| Crystal | Space group | Theory | Remark | Magnetization M [Bohr magnetons per atom] |
|---|---|---|---|---|
| Ba3Rh2In2 | C2/m | r2SCAN+rVV10 | the magnetic order is undecided | 0.1 |